{"compound": "CdInCsCl6", "space_group": "P312", "system": "using the CsGaCdCl6 cell parameters", "method": "HSE06", "theoretical band gap [eV]": 5.19}
{"compound": "AuAsS", "space_group": "Pca21", "system": "(001) biaxial strain, ε∥ = +3%, ε⊥ = 0", "method": "rev-vdW-DF2", "remark": "doubtful: two programs disagree under rev-vdW-DF2", "energy relative to the unstrained cell [meV/atom]": 13.16}
{"compound": "Al4ZnAs4Se", "space_group": "R3m", "method": "PBEsol", "elastic Debye temperature [K]": 355.8}
{"compound": "CuAgCl6", "space_group": "R-3", "system": "at a pressure of 1.5 GPa", "method": "LDA", "theoretical band gap [eV]": 0.00}
{"compound": "Co3FeHf2", "space_group": "P63/mmc", "method": "r2SCAN", "volume [Å³ per atom]": 13.9}
{"compound": "Al2Co3Fe", "space_group": "P4/mmm", "system": "[001] axis strained uniaxially by +0.5%", "method": "WC", "remark": "doubtful", "spin polarisation near the Fermi level [%]": 28.58}
{"compound": "Au5La", "space_group": "F-43m", "method": "SevenNet-0 (machine-learned potential)", "longitudinal speed of sound in a polycrystal [km/s]": 2.911, "transverse speed of sound in a polycrystal [km/s]": 1.014, "elastic Debye temperature [K]": 124.3}
{"compound": "CuAu-ordered CuInS2", "space_group": "P-4m2", "system": "+1% uniaxial strain along [110]", "method": "rMS-RPBEl", "energy relative to the unstrained cell [meV/atom]": 0.201, "uniaxial stress, positive in tension [GPa]": 0.454}